- Ba2SrCaS4 [P2/m, #10]: HSE06 volume 29.0 Å³/atom
- HfTiPtS6 [P3m1, #156]: r²SCAN+rVV10 volume 20.3 Å³/atom
- SrZn3Al [I4mm]: optB88-vdW average DOS within approximately ±0.2 eV of the Fermi level 0.474 states/eV per atom
- CsRbLi4As2 [Pmm2]: MVS (remark: doubtful) hole effective mass (harmonic mean over directions) 0.541 m_e
- Pb4SSe2Te [Cmmm, #65]: r²SCAN (remark: doubtful) hole effective mass (harmonic mean over directions) 0.134 m_e
- MgCdSi2Sb3P [P1, #1]: PBEsol (remark: doubtful) average ε_∞ 14.34, static refractive index n(0) averaged over directions 3.787
- Ba2P [I41/amd], on the lattice of Sr2P: r²SCAN c-axis resistivity–mean free path product 70.12 10⁻¹⁶ Ω m²
- ZrSnO4 [I-4m2, #119], ε_biax = +1.6% in the (001) plane: rigid-ion Morse (force field) strain energy E_s 9.185 meV per atom, direction-averaged in-plane stress σ_ip (positive for tension) 6.544 GPa